Simulation summary

r2SCAN+U+rVV10 gives NH4Ni(HCO2)Cl2 (C2/c) an elastic stiffness constant C46 of -2.3 GPa.
r2SCAN+U gives ZnFeVO4 (C2/m) an elastic stiffness constant C46 of 16.9 GPa.
DFT (r2SCAN) gives Pd3Bi (Pmmn) an elastic stiffness constant C44 of 27.6 GPa, an elastic stiffness constant C55 of 9.0 GPa and an elastic stiffness constant C66 of 30.6 GPa.
DFT (r2SCAN) predicts that Hf2O (Pnnm) has an elastic stiffness constant C44 of 113 GPa, an elastic stiffness constant C55 of 121 GPa and an elastic stiffness constant C66 of 120 GPa.
r2SCAN+rVV10 gives C20H30MnN16O4S2 (P-1) an elastic stiffness constant C24 of 3.9 GPa, an elastic stiffness constant C25 of 0.4 GPa, an elastic stiffness constant C26 of 2.6 GPa, an elastic stiffness constant C34 of 0.8 GPa, an elastic stiffness constant C35 of -1.3 GPa and an elastic stiffness constant C36 of 3.0 GPa.
DFT (r2SCAN) predicts that VCr2Ru (F-43m) has an elastic stiffness constant C11 of 317 GPa, an elastic stiffness constant C12 of 87.5 GPa and an elastic stiffness constant C44 of 92.0 GPa.
DFT (r2SCAN) predicts that Ta4MoMn (P4/mmm) has an elastic stiffness constant C11 of 412 GPa, an elastic stiffness constant C12 of 133 GPa, an elastic stiffness constant C13 of 153 GPa, an elastic stiffness constant C33 of 364 GPa, an elastic stiffness constant C44 of 74.0 GPa and an elastic stiffness constant C66 of 76.6 GPa.
DFT (r2SCAN) gives Mg14GaAl (Amm2) an elastic stiffness constant C44 of 17.4 GPa, an elastic stiffness constant C55 of 18.5 GPa and an elastic stiffness constant C66 of 19.8 GPa.
DFT (r2SCAN) predicts that Fe2Ni3Pt2 (C2/m) has an elastic stiffness constant C11 of 281 GPa, an elastic stiffness constant C12 of 190 GPa, an elastic stiffness constant C13 of 158 GPa, an elastic stiffness constant C22 of 255 GPa, an elastic stiffness constant C23 of 185 GPa and an elastic stiffness constant C33 of 305 GPa.
DFT (r2SCAN) predicts that Mn3Ir (P63/mmc) has an elastic stiffness constant C11 of 220 GPa, an elastic stiffness constant C12 of 128 GPa, an elastic stiffness constant C13 of 62.2 GPa, an elastic stiffness constant C33 of 278 GPa and an elastic stiffness constant C44 of 46.4 GPa.
DFT (r2SCAN) gives Ta6Nb2Au (C2/m) an elastic stiffness constant C11 of 297 GPa, an elastic stiffness constant C12 of 162 GPa, an elastic stiffness constant C13 of 146 GPa, an elastic stiffness constant C22 of 278 GPa, an elastic stiffness constant C23 of 153 GPa and an elastic stiffness constant C33 of 284 GPa.
DFT (r2SCAN) predicts that Pt2Ag3Au (P-3m1) has an elastic stiffness constant C11 of 264 GPa, an elastic stiffness constant C12 of 124 GPa, an elastic stiffness constant C13 of 112 GPa, an elastic stiffness constant C33 of 238 GPa, an elastic stiffness constant C44 of 29.9 GPa and an elastic stiffness constant C14 of -13.5 GPa.